Calculated properties

Formula; Space group; Case; Functional; Remark; Result; experimental value
In2PSb; R3m; (11-20) surface, 4.4 Å film; PBEsol; -; conduction band minimum below the vacuum level 3.63 eV; -
Hg2Cd4SSe5; Cm; -; r2SCAN; -; "length of lattice vector a 15.96 Å; cell parameter along the b axis 4.324 Å; unit-cell parameter c 10.28 Å"; -
B2 HfCo; Pm-3m; (110) surface, 8.9 Å film; PBE; doubtful; DOS spin polarization near EF 12.90 %; -
Ru6NbTaTi4; I4mm; neutral Ta-on-Ti antisite defect (Ta_Ti) (site 3 of 4), 24 atoms/cell; PBE; -; "mean outward relaxation of the nearest neighbours around the defect 0.015 Å; largest displacement of a host atom 0.016 Å"; -
CV2; Pbcn; -; PET-OMAD-S (machine-learned potential); -; formation energy -0.55 eV per atom; CV2 (phase not stated): formation enthalpy = -0.5096 eV/atom (298 K)
YScN2; P4/mmm; (110) surface, 4.7 Å film; PBEsol; -; "average nearest-neighbor distance 2.177 Å; height difference between the highest and lowest nuclei in the film 2.428 Å; minimum atomic pair distance r_min 2.043 Å"; -
Mg2Cu3Si; P63/mmc; (10-10) surface, 8.6 Å film; AM05; doubtful: it includes the strain energy of another functional's geometry; E_surf 1.61 J m⁻²; -
AlScO3; R3m; (11-20)-oriented surface, 8.0 Å thick; PBEsol; -; E_surf 1.36 J m⁻²; -
PdPt5Si3; C2; (100)-oriented surface, 6.1 Å thick; PET-OMat-S (machine-learned potential); -; E_surf 1.30 J m⁻²; -
NbGaO4; Cmmm; (010)-oriented surface, 10.0 Å thick; HSE06@PBE; -; calculated direct gap Eg,dir 3.648 eV; -
TaSe2; P63/mmc; -; PBE; -; electronic DOS in a window of about ±0.2 eV centered on the Fermi energy 0.814 states/eV per atom; -
C54 TiSi2; Fddd; -; r2SCAN; -; formation energy -0.53 eV per atom; formation enthalpy = -42.9 kcal/mol (298 K)